{"formula": "scandium monochloride (ScCl)", "sg": "No. 166", "xc": "r2SCAN+rVV10//rev-vdW-DF2", "remark": "not checked against measurements; open d shells are described poorly without a U; counts from a magnetic state of an element, which rev-vdW-DF2 finds nonmagnetic", "harmonic-phonon reaction enthalpy for formation from solid Sc and Cl2 gas (298 K, 1 bar) [eV/atom]": -1.734}
{"formula": "[Sn(OH)4(H2O)2](aq) + C2H4O2(aq) = [Sn(C2H3O2)(OH)3(H2O)2](aq) + H2O", "case": "ligand, in any protonation state: acetate", "xc": "PBE0-D3(BJ)/SMD//B3LYP-D4 with no outer waters", "remark": "not checked against measurements, and ωB97M-V/SMD's mean absolute error on binding constants is 8.1 log units", "log Keq at 25 °C": 2.6}
{"formula": "otherwise clean Si(001)-(2×1) surface", "case": "band of the Ge-H stretch of GeH bonded to three Si (one mode per cell) at the reacting site before the step H* + H* → H2(g) (at neighbouring atoms of two dimers in one row (Si-H and Ge-H)), 2.4 nm² cell", "xc": "rev-vdW-DF2", "ν̃_harm [cm^-1]": 1990}
{"formula": "amorphous In-Ga-Zn oxide (In:Ga:Zn = 1:3:2)", "case": "13 non-hydroxyl O atoms (those within 4 Å of the defect) at interstitial H (charge +1; as a hydroxyl; nearest metals Zn at 2.2 Å, Zn at 2.4 Å, Ga at 2.4 Å, Zn at 2.5 Å and Zn at 2.5 Å)", "xc": "r²SCAN", "remark": "not checked against measurements; a learned potential made the glass; without the cell's charged background, about 0.2 eV higher per unit of positive charge", "initial-state contribution to the mean oxygen 1s binding-energy shift from the same atoms in the absence of the defect [eV]": 0.12}
{"formula": "gas-phase reaction Zn(iPrCp)2 → Zn(iPrCp) + iPrCp", "xc": "PBE0-D3(BJ)", "shortest Zn-C bond length to the leaving ligand in the reactant [Å]": 1.980, "longest Zn-C contact to the leaving ligand before dissociation, in the reactant [Å]": 3.354, "total bond order to the leaving ligand (Wiberg-Mayer analysis)": 0.67, "relaxed force constant of the breaking bond [N/m]": 183, "atoms-in-molecules (AIM) charge on the leaving ligand in the reactant [e]": -0.45, "ΔE_elec for dissociation into unrelaxed fragments [kJ mol⁻¹]": 301}
{"formula": "non-crystalline InGaZnO4 formed by cooling at 270 kelvin per picosecond", "case": "96 O atoms, defect-free, quenched sample 4", "xc": "r²SCAN", "remark": "not checked against measurements; a learned potential made the glass", "mean initial-state O 1s core-level shift (CLS) of the 6 sites with 2 Ga and 1 Zn nearest neighbours, relative to the mean binding energy of all O sites [eV]": 0.19, "mean initial-state 1s binding energy of the 3 O atoms bound to 3 Ga minus that of all O atoms [eV]": 0.22, "mean initial-state O 1s core-level shift (CLS) of the 3 sites with 1 Ga and 3 Zn nearest neighbours, relative to the mean binding energy of all O sites [eV]": 0.08, "mean initial-state O 1s core-level shift (CLS) of the 8 sites with 2 In and 1 Ga nearest neighbours, relative to the mean binding energy of all O sites [eV]": -0.24, "mean initial-state O 1s core-level shift (CLS) of the 3 sites with 2 In and 2 Ga nearest neighbours, relative to the mean binding energy of all O sites [eV]": 0.01, "initial-state O 1s core-level shift (CLS) averaged over the 4 sites bonded to 2 In, 1 Ga and 1 Zn and referenced to the mean binding energy of all O sites [eV]": 0.11}
{"formula": "gas-phase ion-pair formation e⁻ + Mo(iPrCp)H → MoH⁺ + iPrCp⁻ + e⁻", "xc": "ωB97M-V//ωB97X-D3(BJ)", "remark": "not checked against measurements; a ground state's spin is unsure", "thermodynamic threshold energy at 0 K [eV]": 8.89}
{"formula": "atomic N adsorbed on Si0.5Ge0.5(100), with OH on each dimer's Si and H on its Ge, on alternate sides of the row", "case": "coverage 0.82 per nm²", "xc": "r2SCAN+rVV10", "remark": "the gap nearly closes, so it's sensitive to the cell and method; one random arrangement of the alloy; a bond of the surface opens", "minimum N-Si distance between adsorbate N and surface Si [Å]": 1.66}
{"formula": "K interstitial in a-AlN", "case": "charge +1, mean over cells", "xc": "r²SCAN", "remark": "a learned potential made the glass", "Bader charge of K at the migration saddle point [e]": 0.65, "total spin moment at the transition state (TS) of the hop [Bohr magnetons]": 0, "nearest-neighbor distance of K at the transition state of migration [Å]": 2.28, "E_strain(TS) of the amorphous host, migration [eV]": 3.95}
{"formula": "amorphous SiO2 with 4.1 OH per 100 Å² of surface", "case": "reaction O-H* + Hf(NMe2)4 → O-Hf(NMe2)3* + HNMe2 (Hf(NMe2)4 = tetrakis(dimethylamido)hafnium) at a full inhibitor layer of 1,2,4-triazole (bound by triazole + OH* → C2H2N3* + H2O; 3.4 per nm²), 1.45 nm² cell", "xc": "HSE06-D3(BJ)//r2SCAN+rVV10", "remark": "not checked against measurements; one patch of a glass that a learned potential made; other bonds change too; the slab has a lower form", "adsorbed-product state energy with respect to the isolated reactants [eV]": -1.93, "reaction energy including product desorption, relative to the separated reactants [eV]": -1.49}
{"formula": "gas-phase reaction GaH2(OMe) → GaH(OMe) + H", "xc": "a collision-limit estimate on ωB97M-V//PBE0-D3(BJ)", "remark": "not checked against measurements", "upper-limit estimate of log10(k∞ / s⁻¹) at T = 200 °C": -19.9, "upper-limit estimate of log10(k∞ / s⁻¹) at T = 300 °C": -13.5, "upper-limit estimate of log10(k∞ / s⁻¹) at T = 400 °C": -9.0}
{"formula": "the gas-phase dissociative electron attachment e⁻ + WClBr → WBr⁻ + Cl", "xc": "CCSD(T)//ωB97X-D3(BJ)", "remark": "not checked against measurements; a ground state's spin is unsure", "thermodynamic threshold energy at 0 K [eV]": 2.75}